Simulation summary

ωB97M-V//ωB97X-D3(BJ) run on the gas-phase dissociative ionization e⁻ + Sb(OMe) → Sb⁺ + OCH3 + 2 e⁻ (remark: not checked against measurements; an atom's spin-orbit lowering may be too small) finished: thermochemical threshold energy at 0 K = 11.04 eV
r2SCAN run on α-quartz silicon dioxide, Si vacancy complexed with the H interstitial, charge -3, C1 symmetry, atom: the defect's H, with 1 O as neighbours (remark: may depend on the cell's size and k-points) finished: on-site force constant (stiffest axis, with all other atoms held) = 17.2 eV/Å², on-site force constant (middle axis, with all other atoms held) = 5.41 eV/Å², on-site force constant (softest axis, with all other atoms held) = 3.80 eV/Å², harmonic zero-point energy with H less that with D = 77 meV
ωB97M-V//ωB97X-D3(BJ) run on gas-phase dissociative electron attachment e⁻ + Ir(CO)(PMe3) → Ir(PMe3)⁻ + CO (remark: not checked against measurements; includes a large, rough spin-orbit shift; a ground state's spin is unsure) finished: thermochemical threshold energy at 0 K = 2.40 eV
r2SCAN on r2SCAN+rVV10 geometries run on clean, distorted cubic TaN(100) surface, surface N atom (bonded to 5 Ta; level with the surface's top heavy atom; one of 4 alike) (remark: the thin slab distorts; the surface is metastable, as it has a lower form) finished: Bader charge of N (ground state) = -1.62 e, Bader charge of N (with the core hole, counting its charge) = -1.39 e
r2SCAN+rVV10 run on clean W(110), reaction Hacac → acac* + H* (by O-H scission; Hacac = acetylacetone (enol)), surface cell area 1.13 nm² finished: Bader charge of the reacting H atom at the transition state = 0.07 e
B2GP-PLYP-D3(BJ)//ωB97X-D3(BJ) run on electron-impact cracking of GeF3(NH2) gas to GeF3⁺ + NH2 + 2e⁻ (remark: not checked against measurements) finished: thermochemical threshold energy at 0 K = 13.95 eV
LDA run on rutile modification of TiO2, (101) film strained 50% of the way to the lattice of WO2, space group P1, the ideal rutile cell's axes (remark: not checked against measurements; undoped rutile TiO2 comes out much too soft) finished: mean polar displacement of Ti along a = 0.000 Å, mean polar displacement of Ti along b = 0.000 Å, mean polar displacement of Ti along c = 0.001 Å, ionic polarization from formal charges = 0.2 μC/cm²
transition-state theory on rev-vdW-DF2 on r2SCAN+rVV10 geometries run on Ne/SiO2 (one atom on a pristine free-standing hexagonal bilayer) (remark: not checked against measurements; rough, by a factor of ten or more; no tunnelling) finished: log10 of the rate of crossing the barrier through the sheet in s⁻¹ (per opening, from the gas at 1 bar, 25 °C) = 1.9, log10 of the rate of crossing the barrier through the sheet in s⁻¹ (per opening, from the gas at 1 bar, 400 °C) = 4.5